Simulation summary

SnK2SeTe (P2_1/m, monoclinic) by HSE06 hybrid DFT -> mean distance from Sn to its nearest neighbour 2.581 Å